{"compound": "C9H17NO4", "space_group": "P21", "method": "hybrid DFT (HSE06)", "calculated Eg [eV]": 6.8}
{"compound": "Ca2Sb2O7", "space_group": "Imma", "method": "GW (G0W0 from r2SCAN)", "calculated minimum direct band gap [eV]": 4.84, "QP renormalization factor Z_VBM": 0.78, "Z_CBM": 0.84, "calculated band gap including spin-orbit coupling [eV]": 4.57, "calculated lowest direct bandgap including spin-orbit interaction [eV]": 4.85, "experimental value": "band gap = 3.6 eV (powder)"}
{"compound": "monoclinic FrS3Si", "space_group": "Cc", "method": "r2SCAN+rVV10", "average QTAIM charge of Fr [e]": 0.84, "average QTAIM charge of Si [e]": 2.65, "average QTAIM charge of S [e]": -1.16}
{"compound": "orthorhombic AsS2Zr6", "space_group": "Pnnm", "method": "DFT (r2SCAN)", "Zr 4d PDOS at EF (states/eV/Zr atom)": 0.87, "As 4s PDOS at EF (states/eV/As atom)": 0.008, "As 4p PDOS at EF (states/eV/As atom)": 0.052, "S 3p PDOS at EF (states/eV/S atom)": 0.080}